Computed values

r2SCAN run on TaPd9Sb2 [#123] finished: resistivity × MFP, worst axis = 25.2 ×10⁻¹⁶ Ω m²